DFT results

Within GGA-PBE, Cu5 Mg3 O8 (space group #6) is found to have an average nearest-neighbor distance at the 4-coordinate Cu site of 1.973 Å.